Simulation summary

monoclinic HfO2 in P21/c, F on O's site next to Zr on Hf's site, charge 0, spin 1/2, on the O site with 3 Hf at a mean 2.08 Å, about C1 symmetry, nucleus: Hf with 7 O at 2.03 to 2.25 Å, 3.37 Å from the atom with the most spin by PBEsol on HSE06 geometries -> ∫(ρ↑ − ρ↓) dV over the atom's Voronoi cell 0.035 electrons
wurtzite AlN, pair made of a C-for-N substitution and a Zr-for-Al substitution, charge +1, spin 1/2, about C3v symmetry, nucleus: Zr with 3 N at 2.04 Å and 1 C at 2.10 Å, part of the defect, 2.1 Å from the atom with the most spin by r²SCAN on HSE06 geometries -> quadrupolar coupling constant of ⁹¹Zr -43.0 MHz, ∫(ρ↑ − ρ↓) dV over the atom's Voronoi cell 0.137 electrons